Calculated properties

With DFT (LDA), we obtain for InAlBAs3 [No. 156] an elastic constant C33 of 189.5 GPa, an elastic constant C44 of 35.41 GPa, a Poisson's ratio (Hill average) of 0.281, a Vickers hardness (empirical estimate) of 5.906 GPa, a longitudinal speed of sound in a polycrystal of 5.068 km/s and a transverse speed of sound in a polycrystal of 2.798 km/s.

With DFT (PBEsol), we obtain for Li2AlO2F [No. 164] an elastic constant C33 of 216.7 GPa, an elastic constant C44 of 60.02 GPa, a Poisson's ratio (Hill average) of 0.208, a longitudinal speed of sound in a polycrystal of 8.776 km/s, a transverse speed of sound in a polycrystal of 5.330 km/s and an elastic Debye temperature of 876.1 K.